Simulation summary

Task: estimate the TASK result for Sc2TeSeH2 (P-6m2).
Answer: hole mass (harmonic mean over directions) 0.174 m_e

Task: estimate the DD-r²SCANH result for YAuSSe (Cmm2).
Answer: theoretical smallest direct gap 1.273 eV

Q: What does r²SCAN give for Ta2Nb2NiPd (P4mm)?
A: The density of states within about 0.4 eV of the Fermi level is 0.774 states/eV per atom and the energy of mixing from TaNbPd and TaNbNi in the P4/nmm structure is 6.077 meV/atom.

Q: What does SevenNet-l3i5 (machine-learned potential) give for Sb2Ga2S5Se (C2)?
A: The lowest optical phonon at the zone centre (negative if imaginary) is 39.59 cm⁻¹.

Q: What does vdW-DF-cx give for FeGaPb (F-43m) (remark: not the ground state)?
A: The bulk modulus is 68 GPa.

Q: What does r²SCAN+D3(BJ) give for InGa3Te3S (P3m1) (-1% isotropic strain within the (0001) plane)?
A: The theoretical band gap is 0.96 eV.

Task: estimate the PET-MAD-S 1.6 (machine-learned potential) result for Cs2GeCl4Br2 (I4/mmm).
Answer: elastic constant C44 8.72 GPa, Poisson's ratio (Hill average) 0.256, longitudinal speed of sound in a polycrystal 2.405 km/s, transverse speed of sound in a polycrystal 1.377 km/s and elastic Debye temperature 143.6 K

Q: What does HSE06+D3 give for Li2H6S3O (Cm)?
A: The theoretical band gap is 4.82 eV.

Q: What does MACE-MPA-0 (machine-learned potential) give for KSe8 (I-4m2)?
A: The volume is 36.5 Å³/atom.

Task: estimate the r²SCAN result for Mo6PtRh (Pm-3).
Answer: volume 15.3 Å³/atom

Task: estimate the r²SCAN result for Al4BP5 (R3m).
Answer: theoretical band gap 1.37 eV

Q: What does rMGGAC give for Al3As2Sb (P3m1)?
A: The hole mass (harmonic mean over directions) is 0.351 m_e.